DFT results

CsSbCl$_6$ (R$\bar{3}$, No. 148); r2SCAN+D3(BJ)-ATM; electron band mass: 1.18 m0
ZrGe (Fm-3m); PET-OMAD-S (machine-learned potential); Voigt–Reuss–Hill shear modulus: 47.58 GPa; Young's modulus (Voigt–Reuss–Hill average): 125.4 GPa; elastic stiffness constant C$_{11}$: 280.9 GPa; elastic stiffness constant C$_{12}$: 31.32 GPa; elastic stiffness constant C$_{44}$: 21.61 GPa; Hill-averaged Poisson ratio: 0.318
Ba$_2$N$_2$F (C2/c, No. 15); GGA-PBEsol; Debye temperature from elastic constants: 239.2 K
Sr$_2$IrCd intermetallic (Cm, No. 8), biaxially strained by +1.5% in the (001) plane; MACE-MPA-0 (machine-learned potential); minimum optical phonon frequency ω$_{min}$ at the Γ point (imaginary modes negative): 67.73 1/cm
Rh$_3$Ga$_2$Al intermetallic (P4/mmm, No. 123), in the unit cell of Co$_3$Ga$_2$Al; GGA-PBEsol (remark: without LO-TO splitting); highest Γ-point phonon frequency: 453 1/cm
MnIr$_5$ intermetallic (Cmmm, No. 65); DFT-LDA (remark: doubtful: it includes the strain energy of another functional's geometry); formation enthalpy: -0.04 eV per atom
InAl$_3$Ga$_3$P$_4$Sb$_3$ (Cm, No. 8), biaxially strained by -3% in the (001) plane; r2SCAN+SOC; calculated band gap: 0.53 eV
ordered Mn$_2$Ga$_{0.5}$Al$_{0.5}$ (Cmmm, No. 65), biaxially strained by -3.6% in the (001) plane; r²SCAN; minimum optical phonon frequency ω$_{min}$ at the Γ point (imaginary modes negative): 207.2 1/cm